DFT results

r²SCAN predicts that Ni2Y in Fd-3m has a G of 51 GPa and a modulus of elasticity of 135 GPa.